compound  case  theory  ratio of the Eckart tunneling-corrected to the uncorrected rate constant for the highest TS at 100 °C  ratio of the Eckart tunneling-corrected to the uncorrected rate constant for the highest TS at 200 °C  ratio of the Eckart tunneling-corrected to the uncorrected rate constant for the highest TS at 300 °C  ratio of the Eckart tunneling-corrected to the uncorrected rate constant for the highest TS at 400 °C
the gas-phase reaction HF + Si(OSiH3)3 → H + SiF(OSiH3)3  second reactant: a molecular model of an E′ centre, which is a threefold Si with an unpaired electron; surface modeled: silica  ωB97M-V//ωB97X-D3(BJ)  1.1  1.1  1  1